Simulation summary

B3LYP-D4/C-PCM with 12 explicit outer waters predicts that [Zn(C10H12N2O8)(OH)]3− in water (octahedral, singlet, ligand bound by 2 amine N and 3 carboxyl O; ligand, in any protonation state: ethylenediaminetetraacetate) has a mean Zn–O_carboxyl distance of 2.139 Å, a Zn–N(ligand amine) distance (mean) of 2.265 Å, a mean zinc–oxygen distance for coordinated OH⁻ of 1.987 Å, a hydrogen-bond number N_HB (donor: solute, acceptor: outer waters) of 1 and a no. of H-bonds accepted from outer H₂O of 11.